Simulation summary

We ran r2SCAN on the orthorhombic In1 Ru2 Y6(011) surface in Immm (In-terminated, with Y beneath and, on the other side, Y-terminated, with Y<sub>2</sub>Ru beneath) and found that its mean surface energy γ is 1.21 J m⁻² and its azimuthally averaged mean surface stress (tensile > 0) is 1.1 N/m.
When interstitial He (He<sub>i</sub>) diffusion in hexagonal Ti in P6<sub>3</sub>/mmc (hcp) is calculated with r2SCAN, the migration barrier for 3D diffusion is 0.35 eV.
We ran r2SCAN on the neutral V<sub>Ir</sub> defect in alpha-IrSn<sub>4</sub> (in the iridium-rich limit) and found that its ΔE<sub>f</sub> is 2.6 eV.
We ran r2SCAN on the tetragonal Hg1 Pd5 Se1(101) surface in P4/mmm (terminated by a half-occupied layer of Pd, with Pd and Pd beneath) and found that its WF is 4.5 eV.
We ran r2SCAN on the tetragonal Nb1 O4 Zr1(101) surface in I4<sub>1</sub>md (terminated by a half-occupied layer of Nb, with O and ZrO<sub>2</sub> beneath) and found that its WF is 3.6 eV.
We ran r2SCAN on a single Nb ↔ Pd site swap in orthorhombic Nb1 Pd1 Si1 in Pnma (charge: 0) and found that its formation energy of a close antisite pair is 1.33 eV.
We ran HSE06 on the V<sub>O</sub> defect in rutile GeO<sub>2</sub> and found that its metastable double donor level (+1/+2) above E<sub>v</sub> is 2.74 eV, its metastable double donor level (+1/+2) below E<sub>c</sub> is 1.00 eV, its metastable donor level (0/+1) above E<sub>v</sub> is 2.52 eV and its metastable donor level (0/+1) below E<sub>c</sub> is 1.22 eV.
When Sb on Se's site in BiIrSe in P213 is calculated with r2SCAN with HSE06 band edges, the unpaired-spin count for q = 0 is 1 and the unpaired-spin count for q = -1 is 0.00.
We ran r2SCAN on the tetragonal B1 Bi2 Sc4(101) surface in I4/mmm (terminated by a half-occupied layer of Sc, with Bi beneath) and found that its WF is 3.2 eV.
We ran r2SCAN with HSE06 band edges on Sm on Th's site in ThOSe in P4/nmm (in the growth that favours it most) and found that its charge-state 0 formation energy (E<sub>F</sub> at the VB maximum) is 0.64 eV and its charge-state -1 formation energy (E<sub>F</sub> at the VB maximum) is 0.65 eV.
We ran r2SCAN on the orthorhombic In2 Mg1 Pd1 Pt2 Zr3(011) surface in Amm2 (In-terminated, with Pt beneath and, on the other side, ZrPdIn-terminated, with Mg beneath) and found that its mean surface energy γ is 1.58 J m⁻² and its azimuthally averaged mean surface stress (tensile > 0) is 2.1 N/m.
We ran r2SCAN on the hexagonal Ga2 La1(10-11) surface in P6/mmm (Ga-terminated, with La beneath) and found that its half the trace of the surface stress tensor (tensile positive) is 0.8 N/m.
We ran HSE06 on the (100) surface of Ba2MgAl2As4 in C2/m (ending in As over Al, from the bulk band edges) and found that its ionization potential (IP) is 4.4 eV.
When interstitial Ti (Ti<sub>i</sub>) diffusion in monoclinic ordered Hf<sub>0.5</sub>Zr<sub>0.5</sub>O<sub>2</sub> in Pc (ordered ferroelectric, net charge +4) is calculated with r2SCAN (remark: The lowest form's or the saddle's largest moves, in the smaller cell and then in HSE06, add up to over 0.8 Å, so HSE06's value is less sure), the migration energy barrier along the [1 0 0] direction is 2.68 eV, the upper-bound migration energy E<sub>m</sub> parallel to the (0 1 0) plane is 3.18 eV and the upper limit of the migration energy for three-dimensional diffusion is 3.22 eV.
We ran r2SCAN on the monoclinic Li3 Nb1 O4(010) surface in P2/c (Li-terminated, with LiO<sub>2</sub> beneath, from the bulk band edges) and found that its ionization potential (IP) is 6.6 eV.
We ran r2SCAN+U on a random substitutional alloy of Sr<sub>2</sub>V<sub>0.467</sub>Ir<sub>0.533</sub>O<sub>4</sub> in I4/mmm (remark: One of its two starts of the spins gave no result, and may have been far lower, so its energies are only upper limits) and found that its cell volume per atom is 13 A^3/atom.
When the N<sub>i</sub> defect in monoclinic Ca5 N6 Si2 in C2/m is calculated with r2SCAN with HSE06 band edges (remark: further charges may be stable), the unpaired-spin count for q = +3 is 0.00, the unpaired-spin count for q = +1 is 2, the unpaired-spin count for q = 0 is 1, the unpaired-spin count for q = -1 is 0.00 and the unpaired-spin count for q = -3 is 0.00.
When dilute-limit Cu incorporation in orthorhombic Ir1 O16 Ru7 in Immm is calculated with r2SCAN (remark: it replaces Ru), the enthalpy of dissolution per solute atom at saturation is 0.72 eV, the volume change is -1.2 Å³ per solute atom and the magnetic moment m of the solute is -0.5 μ_B.
We ran r2SCAN+rVV10 with HSE06 band edges on the Mg<sub>Sb</sub> defect in antimonselite (Sb<sub>2</sub>Se<sub>3</sub>) (4c lattice site at (0.03, 0.25, 0.17) in reduced coordinates) and found that its transition level (−1/+1) above E<sub>v</sub> is 0.29 eV and its transition level (−1/+1) below E<sub>c</sub> is 1.12 eV.
We ran r2SCAN+rVV10 on the cubic Pb1 Se2(100) surface in Pa-3 (Se-terminated, with Pb beneath) and found that its calculated electronic band gap of the surface is 0.54 eV.
We ran r2SCAN on the dolomite-type SrSn(BO<sub>3</sub>)<sub>2</sub>(01-12) surface (terminated by a half-occupied layer of O, with B, O, a half-occupied layer of O and SrSn beneath) and found that its height of occupied surface states above the valence-band maximum (VBM) is 0.30 eV, its unoccupied surface-state position below the conduction band edge is 0.26 eV and its half the trace of the surface stress tensor (tensile positive) is 0.5 N/m.
When the V<sub>Nb</sub> defect in orthorhombic Cu1 Nb1 S3 in Pnma is calculated with r2SCAN with HSE06 band edges, the transition level (−1/+1) above E<sub>v</sub> is 0.61 eV and the transition level (−1/+1) below E<sub>c</sub> is 0.40 eV.
We ran r2SCAN on the stage-1 CsC<sub>8</sub>(0001) surface (terminated by a half-occupied layer of Cs, with 8 C beneath) and found that its displacement of surface cesium atoms away from the middle of the slab is -0.05 Å.
When the monoclinic C<sub>14</sub>H<sub>10</sub>Li<sub>2</sub>O<sub>6</sub>(10-2) surface in P2<sub>1</sub>/c (H-terminated, with H and 2 C beneath) is calculated with r2SCAN+rVV10, the displacement of surface hydrogen atoms away from the middle of the slab is 0.09 Å.